DFT results

compound  symmetry  case  method  remark  result
orthorhombic ordered Cd₀.₂Hg₀.₄Zn₀.₄Te  Imm2, #44  -  GGA-PBEsol  -  frequency of the lowest Γ-point optical mode (negative values denote imaginary frequencies) 17.96 cm⁻¹; direction-averaged lattice contribution to the thermal conductivity at 300 K 1.543 W/(m·K); average κ_L at 300 K (isotopically pure) 1.560 W/(m·K)
tetragonal AgCu₂Ga intermetallic  P4/mmm, #123  lattice fixed to that of RhCu₂Ga  GGA-PBEsol  doubtful: differences from other cells or methods may come from unequal k-meshes, smearings or other settings  frequency of the lowest Γ-point optical mode (negative values denote imaginary frequencies) 110.6 cm⁻¹